Calculated properties

one-shot HSE06 on r2SCAN+rVV10 orbitals and geometries gives a free-standing HfO<sub>2</sub> slab (parent phase: monoclinic P21/c, orientation: (001), cation layers: 6) (2×1 cell, bare, doped with 1 La for Hf and 1 interstitial H per 53 Å² cell, dopants in the second cation layer) (remark: the same calculation in r2SCAN+rVV10 missed its lab check; includes a lasting rearrangement of the host; includes a move of the H to the surface) a segregation energy, E(La at site) − E(La at slab centre) of -0.743 eV per La.
PBEsol on r2SCAN+rVV10 geometries predicts that a free-standing (001) film of 6 cation layers cut from polar orthorhombic (Pca21) Hf0.5Zr0.5O2 (polar axis c, Hf and Zr in alternate planes, 1×2 cell, with 2 × (OH⁻ added on the positive face and H⁺ added on the negative face), doped with 1 La for Hf and 1 interstitial H per 53 Å² cell, dopants in the outermost cation layer at the polarization's positive face) (remark: the same calculation in r2SCAN+rVV10 missed its lab check; includes a lasting rearrangement of the host with the dopants in the middle) has a segregation energy, E(La at site) − E(La at slab centre) of -1.580 eV per La.
one-shot HSE06 on r2SCAN+rVV10 orbitals and geometries predicts that a free-standing ZrO<sub>2</sub> slab (parent phase: monoclinic P21/c, orientation: (-111), cation layers: 6) (bare, doped with 1 La for Zr and 1 interstitial H per 44 Å² cell, dopants in the outermost cation layer) (remark: the same calculation in r2SCAN+rVV10 missed its lab check) has a segregation energy, E(La at site) − E(La at slab centre) of -2.663 eV per La.